## Ta2CrCo3 (space group R-3m)
r²SCAN results
elastic stiffness constant C33: 490.6 GPa
elastic stiffness constant C44: 115.3 GPa
polycrystalline Poisson's ratio ν (Hill average): 0.281
longitudinal wave velocity of the polycrystalline aggregate: 5.919 km s⁻¹
transverse acoustic velocity v_T in polycrystalline form: 3.264 km s⁻¹
Debye characteristic temperature from elastic data: 465.0 K

## YScInN3 (space group P3m1)
PBEsol results
elastic stiffness constant C33: 343.2 GPa
elastic stiffness constant C44: 89.10 GPa
polycrystalline Poisson's ratio ν (Hill average): 0.260
longitudinal wave velocity of the polycrystalline aggregate: 7.171 km s⁻¹
transverse acoustic velocity v_T in polycrystalline form: 4.084 km s⁻¹
Debye characteristic temperature from elastic data: 579.8 K

## Ti3W3Al2C4 (space group P3m1)
PBEsol results
elastic stiffness constant C33: 384.2 GPa
elastic stiffness constant C44: 165.2 GPa
polycrystalline Poisson's ratio ν (Hill average): 0.232
longitudinal wave velocity of the polycrystalline aggregate: 6.783 km s⁻¹
transverse acoustic velocity v_T in polycrystalline form: 4.006 km s⁻¹
Debye characteristic temperature from elastic data: 577.1 K

## SrAgO2 (space group P4/mmm)
HSE06 results
elastic stiffness constant C33: 141.4 GPa
elastic stiffness constant C44: 24.57 GPa
polycrystalline Poisson's ratio ν (Hill average): 0.286
longitudinal wave velocity of the polycrystalline aggregate: 5.176 km s⁻¹
transverse acoustic velocity v_T in polycrystalline form: 2.832 km s⁻¹
Debye characteristic temperature from elastic data: 382.5 K

## Ni3Al2Bi (space group P-6m2)
PBEsol results
elastic stiffness constant C33: 255.2 GPa
elastic stiffness constant C44: 43.94 GPa
polycrystalline Poisson's ratio ν (Hill average): 0.313
longitudinal wave velocity of the polycrystalline aggregate: 5.089 km s⁻¹
transverse acoustic velocity v_T in polycrystalline form: 2.657 km s⁻¹
Debye characteristic temperature from elastic data: 355.2 K

## CaNb2Pt2 (space group I4/mmm)
PBEsol results
elastic stiffness constant C33: 219.2 GPa
elastic stiffness constant C44: 14.73 GPa
polycrystalline Poisson's ratio ν (Hill average): 0.453
longitudinal wave velocity of the polycrystalline aggregate: 3.806 km s⁻¹
transverse acoustic velocity v_T in polycrystalline form: 1.114 km s⁻¹
Debye characteristic temperature from elastic data: 138.8 K

## CaCuAl (space group P-62m)
PBEsol results
elastic stiffness constant C33: 99.71 GPa
elastic stiffness constant C44: 44.23 GPa
polycrystalline Poisson's ratio ν (Hill average): 0.263
longitudinal wave velocity of the polycrystalline aggregate: 5.380 km s⁻¹
transverse acoustic velocity v_T in polycrystalline form: 3.051 km s⁻¹
Debye characteristic temperature from elastic data: 376.7 K

## WTaNbRu3 (space group P4mm)
PBEsol results
elastic stiffness constant C33: 370.3 GPa
elastic stiffness constant C44: 67.77 GPa
unscreened plasma energy averaged over polarisation directions: 5.600 eV
bare in-plane plasma frequency ω_p,ab: 6.085 eV
ħω_p,c: 4.474 eV
directionally averaged resistivity–mean free path product: 7.383 10⁻¹⁶ Ω m²

## Hf2TiTe6 (space group P-3m1)
rVV10 results
elastic stiffness constant C33: 44.04 GPa
elastic stiffness constant C44: 14.67 GPa
polycrystalline Poisson's ratio ν (Hill average): 0.237

## K4ZnSb2 (space group R-3m)
HSE06 results
elastic stiffness constant C33: 33.82 GPa
elastic stiffness constant C44: 2.51 GPa
polycrystalline Poisson's ratio ν (Hill average): 0.309
longitudinal wave velocity of the polycrystalline aggregate: 2.862 km s⁻¹
transverse acoustic velocity v_T in polycrystalline form: 1.505 km s⁻¹
Debye characteristic temperature from elastic data: 142.4 K

## SrCaCd2Sn2 (space group P3m1)
HSE06 results
elastic stiffness constant C33: 59.91 GPa
elastic stiffness constant C44: 37.57 GPa
polycrystalline Poisson's ratio ν (Hill average): 0.204
longitudinal wave velocity of the polycrystalline aggregate: 3.822 km s⁻¹
transverse acoustic velocity v_T in polycrystalline form: 2.332 km s⁻¹
Debye characteristic temperature from elastic data: 252.5 K

## Hf2W3 (space group R-3m)
HSE06 results
elastic stiffness constant C33: 338.4 GPa
elastic stiffness constant C44: 69.34 GPa
polycrystalline Poisson's ratio ν (Hill average): 0.343
longitudinal wave velocity of the polycrystalline aggregate: 4.210 km s⁻¹
transverse acoustic velocity v_T in polycrystalline form: 2.061 km s⁻¹
Debye characteristic temperature from elastic data: 264.2 K

## ordered YAs0.2Sb0.8 (space group I4/mmm)
PBEsol results
elastic stiffness constant C33: 169.0 GPa
elastic stiffness constant C44: 24.02 GPa
polycrystalline Poisson's ratio ν (Hill average): 0.260
longitudinal wave velocity of the polycrystalline aggregate: 4.448 km s⁻¹
transverse acoustic velocity v_T in polycrystalline form: 2.534 km s⁻¹
Debye characteristic temperature from elastic data: 277.3 K

## TiAg5 (space group P4/mmm)
PBEsol results
elastic stiffness constant C33: 144.2 GPa
elastic stiffness constant C44: 60.01 GPa
unscreened plasma energy averaged over polarisation directions: 5.473 eV
bare in-plane plasma frequency ω_p,ab: 5.873 eV
ħω_p,c: 4.572 eV
directionally averaged resistivity–mean free path product: 9.739 10⁻¹⁶ Ω m²

## HfNb5N6 (space group P-6m2)
PBEsol results
elastic stiffness constant C33: 658.4 GPa
elastic stiffness constant C44: 190.0 GPa
polycrystalline Poisson's ratio ν (Hill average): 0.244
longitudinal wave velocity of the polycrystalline aggregate: 7.947 km s⁻¹
transverse acoustic velocity v_T in polycrystalline form: 4.623 km s⁻¹
Debye characteristic temperature from elastic data: 695.5 K

## Hf2WSSe5 (space group P3m1)
rVV10 results
elastic stiffness constant C33: 48.57 GPa
elastic stiffness constant C44: 13.90 GPa
polycrystalline Poisson's ratio ν (Hill average): 0.225